First-principles data

## C₁₆H₁₆N₂ (Cc)
r²SCAN + spin-orbit coupling results
VB spin splitting: 0.00 meV
spin-orbit-induced spin splitting in the conduction band: 0.00 meV

## BaInSn₃ (Cmcm)
r²SCAN results
bulk elastic modulus: 42 GPa

## SnIrTe (P2₁)
r²SCAN results
effective hole mass 2° away from the [101̄] direction: 0.26 m_0
hole effective mass along b: 0.45 m_0
effective hole mass 3° away from the [101] direction: 1.2 m_0

## BaMg2V2O8 (I41/acd)
r²SCAN results
energy above the convex hull: 0.0 meV atom⁻¹
energy of cohesion: 5.85 eV/atom
crystal density: 4.24 g/cm3

## MgAu₂ (Cmcm)
r²SCAN results
optical reflectivity R at 450 nm: 63 %
optical reflectivity R at 550 nm: 83 %
optical reflectivity R at 633 nm: 86 %
optical reflectivity R at 650 nm: 86 %

## CeAgAsO (P4/nmm)
r²SCAN results
spectral position of the reflectivity minimum: 480 nm
R_min at the reflectivity dip: 10 %

## Lu₅Pt₃ (P6₃/mcm)
r²SCAN results
optical reflectivity R at 450 nm: 52 %
optical reflectivity R at 550 nm: 56 %
optical reflectivity R at 633 nm: 60 %
optical reflectivity R at 650 nm: 60 %

## C₉H₁₈AgClN₆S₃ (R3c)
r²SCAN+rVV10 results
occupation n_1s per H atom: 0.6
VBM-referenced center of mass of the occupied H 1s partial DOS: -7.01 eV
occupation n_3p per S atom: 4.4
VBM-referenced center of mass of the occupied S 3p partial DOS: -2.22 eV
occupation n_3p per Cl atom: 5.7
VBM-referenced center of mass of the occupied Cl 3p partial DOS: -2.00 eV

## Hf₂PdZnGe₂ (Pmc2₁)
r²SCAN results
real part of the dielectric function at 633 nm: 5.5
ε″(633 nm): 23

## NdPt3 (Pm-3m)
r²SCAN results
shortest Nd–Pt bond length: 2.95 angstrom

## CaPdAgGe₂ (I4̄m2)
r²SCAN results
imaginary part of the interband dielectric function at 3 eV: 10
imaginary part of the interband dielectric function at 5 eV: 6.5

## bismuth diselenide (C2/m)
HSE06 results
calculated lowest direct bandgap: 1.30 eV
calculated fundamental gap including spin–orbit effects: 0.70 eV
calculated minimum vertical band gap in the presence of SOC: 0.90 eV